Calculated properties

[Stillinger-Weber (force field)] Cd6HgS3Te4 (space group R3m) (remark: without LO-TO splitting): top optical phonon = 349 cm⁻¹
[PBEsol] Cu2In3Sb2 (space group C2/m): volume = 22 Å³ per atom
[r2SCAN] Ba4AsTe2I (space group I4/mmm): volume = 43 Å³ per atom
[SevenNet-0 (machine-learned potential)] Ni3Sb2 (space group Ibam), +2% biaxial strain in the (001) plane: energy relative to the unstrained cell = 5.161 meV/atom, mean in-plane stress, positive in tension = 2.508 GPa
[PBEsol] MgFePdPt (space group Pmmm): net moment = 0.9 μB per atom
[r2SCAN] Zr4CrCN4 (space group I4mm): net moment = 0.3 μB per atom
[PBEsol] CaCePd2As2 (space group P-3m1): volume = 20 Å³ per atom
[r2SCAN] Y2Pt2In (space group P4/mbm), -1.5% biaxial strain in the (001) plane: lattice constant a = 7.649 Å, lattice constant c = 3.709 Å, density = 10.45 g/cm³, mean distance to the nearest neighbour = 2.864 Å, shortest distance from Y to its first shell of neighbours = 2.834 Å, longest distance from Y to its first shell of neighbours = 2.978 Å
[MN15] Sr4CuAuBi2 (space group P4/mmm): calculated band gap = 1.4 eV
[MACE-MPA-0 (machine-learned potential)] ordered Zr0.5Ti2.5S4 (space group Cmmm), -3% uniaxial strain along [001]: volume = 17 Å³ per atom
[r2SCAN] In2Al2NAs3 (space group Pmm2): volume = 22 Å³ per atom
[PBEsol] Mn5Co6Al (space group Cmmm): lattice constant a = 3.970 Å, lattice constant b = 11.91 Å, lattice constant c = 5.626 Å, density = 8.178 g/cm³, mean distance to the nearest neighbour = 2.416 Å
[PBEsol] KScO2 (space group P63/mmc), at 10 GPa: elastic constant C33 = 268.4 GPa, elastic constant C44 = 66.25 GPa, Poisson's ratio (Hill average) = 0.270, longitudinal speed of sound in a polycrystal = 8.178 km/s, transverse speed of sound in a polycrystal = 4.593 km/s, elastic Debye temperature = 656.4 K
[LDA] Mg4Sn3 (space group Immm), at 1 GPa: density of states within about 0.2 eV of the Fermi level = 0.369 states/eV per atom
[HSE06+D3(BJ)] 1T-silicon ditelluride, +2.4% uniaxial strain along [1-100], other dimensions held: calculated band gap = 0.0 eV
[r2SCAN+rVV10] Cr2NiIr5 (space group I4/mmm): density of states within about 0.2 eV of the Fermi level = 0.920 states/eV per atom, spin polarisation near the Fermi level = 37.27 %, largest spin moment on one atom = 2.476 μB
[PBE+U] Cs2KV2F9 (space group P63/mmc): net moment = 0.3 μB per atom
[HISS+SOC] CaCo2Ga2 (space group I4/mmm) (remark: doubtful: it relaxed to a cell whose proportions differ from the given one's by over 8%): volume = 16 Å³ per atom
[PBEsol] Pb2FeWO6 (space group Fm-3m): net moment = 0.4 μB per atom
[HSE06] LaAlF6 (space group Fm-3m), +2% uniaxial strain along [110], other dimensions held: calculated smallest direct gap = 9.160 eV, energy relative to the unstrained cell = 2.836 meV/atom, uniaxial stress, positive in tension = 2.531 GPa
[HSE06] Sc5AgSe8 (space group I-4): volume = 24 Å³ per atom
[PET-OMAD-S (machine-learned potential)] YPd4Cu2Cd (space group R-3m): energy of formation = -0.4 eV per atom
[PET-OMAD-S (machine-learned potential)] LaYSbBi (space group R3m): elastic constant C44 = 40.32 GPa, Poisson's ratio (Hill average) = 0.332, longitudinal speed of sound in a polycrystal = 3.304 km/s, transverse speed of sound in a polycrystal = 1.658 km/s, elastic Debye temperature = 174.1 K
[HSE06] MgGeAl2In2O8 (space group Cm): energy of formation = -2.1 eV per atom